Simulation summary

Pb4Ti2Sb2O13 [Imm2], neutral O vacancy (site 5 of 7), 42-atom cell | GGA-PBE | mean outward shift of the defect site's first shell of neighbours -0.012 Å | largest shift of a host atom 0.362 Å
Ba2SrTi3O9 [P4mm], neutral O vacancy (site 6 of 6), 30-atom cell | LDA | mean outward shift of the defect site's first shell of neighbours 0.173 Å | largest shift of a host atom 0.215 Å
2H-CuAlO2, neutral Cu vacancy, 32-atom cell | GGA-PBE | mean outward shift of the defect site's first shell of neighbours 0.049 Å | largest shift of a host atom 0.049 Å
Ge [Ia-3], neutral Ge vacancy, 32-atom cell | r²SCAN | mean outward shift of the defect site's first shell of neighbours -0.406 Å | largest shift of a host atom 1.175 Å